DFT results

When Rb3Ta(O2)4 (I-42m) is calculated with crystal optics for second-harmonic generation (r²SCAN's bands, shifted to HSE06's gap), the shortest wavelength generated by phase-matched frequency doubling is 637 nm and the birefringence value (Δn) at λ = 1064 nm is 0.010.
We ran linear response in r²SCAN on YPd3S4 (Pm-3n) and found that its r2SCAN electron-phonon coupling strength is 0.61.
We ran r²SCAN on the Hf3Cu4Si4(015) surface (Immm, orthorhombic) and found that its work function is 4.27 eV.
We ran Boltzmann transport at a constant relaxation time (r²SCAN's bands fitted to HSE06's, with spin-orbit coupling) on CdInAlTe4 (I-4, tetragonal) (temperature: 900, bands: hse06, doping: 19) and found that its thermopower at 900 K for 10¹⁹ cm⁻³ hole doping within the constant scattering time approximation is 436 μV/K, its conductivity mass of holes (p = 10¹⁹ cm⁻³, T = 900 K) is 0.64 m0, its p-type complexity factor Nv*K* at 900 K and p = 10¹⁹ cm⁻³ is 1.9, its power factor S²σ at optimal hole doping at 900 K for a relaxation time of 10 fs is 36.0 μW/(cm K²), its best-axis power factor S²σ at optimal hole doping at 900 K for a relaxation time of 10 fs is 36.2 μW/(cm K²) and its p-type PF_best/PF_worst at 900 K and the optimal doping for the best axis is 1.0.
We ran r²SCAN on delafossite copper scandium oxide (R-3m, rhombohedral) and found that its ΔEf is -2.59 eV atom⁻¹.
We ran r²SCAN on the (10-2) surface of Na6Ge2S7 (C2/c) (remark: perhaps lowered by a distortion) and found that its E_surf is 0.34 J m-2.
We ran r²SCAN+rVV10 on the In5GeSb3Te(2-10) surface (P1, triclinic) and found that its E_surf is 0.57 J m-2.
When Ni3Se4O10Cl2 (C2/m, monoclinic) is calculated with r²SCAN+U with the gap of HSE06, with independent particles, the imaginary part of the film's refractive index at 193 nm is 0.85 and the n (film, λ = 193 nm) is 2.45.
When manganese (Im-3m, cubic) is calculated with r²SCAN, the shear modulus is 54 GPa and the Young's modulus is 132 GPa. As measured, Mn (I-43m) has a shear modulus of 79.4 GPa. As measured, Mn (α, complex cubic, I-43m) has a Young's modulus of 200 GPa.
We ran r²SCAN on Sc2Au2Sn (P4/mbm, tetragonal) and found that its width of the spectral range with hyperbolic behavior is 0.07 eV, its CIELAB chroma is 0.9, its lightness in CIE L*a*b* colour space is 81, its a* is 0.00, its CIE b* is 1 and its lowest plasma energy Ep over electric-field directions is 2.73 eV.
We ran r²SCAN+rVV10 on the Ag3GeTe4(102) surface (I-42m, tetragonal) and found that its E_surf is 0.33 J m-2.
We ran r²SCAN on the Sc2GaAs(010) surface (Cmcm, orthorhombic) and found that its work function is 4.07 eV.